* low-density a-InGaZnO4 model with ρ = 4.75 g·cm⁻³, 96 O atoms, pristine, quenched model 8: r2SCAN (remark: not checked against measurements; a learned potential made the glass) mean initial-state O 1s core-level shift (CLS) of the 7 sites with 2 Ga and 1 Zn nearest neighbours, relative to the mean binding energy of all O sites 0.16 eV, mean initial-state O 1s core-level shift (CLS) of the 10 sites with 1 Ga and 2 Zn nearest neighbours, relative to the mean binding energy of all O sites -0.13 eV, mean initial-state O 1s core-level shift (CLS) of the 17 sites with 2 In and 1 Ga nearest neighbours, relative to the mean binding energy of all O sites 0.01 eV, average initial-state O 1s binding energy shift of the 5 atoms coordinated by 2 In, 1 Ga and 1 Zn relative to the overall O average 0.27 eV, mean initial-state O 1s core-level shift (CLS) of the 6 sites with 2 In and 1 Zn nearest neighbours, relative to the mean binding energy of all O sites -0.37 eV, mean initial-state O 1s core-level shift (CLS) of the 4 sites with 2 In and 2 Zn nearest neighbours, relative to the mean binding energy of all O sites -0.11 eV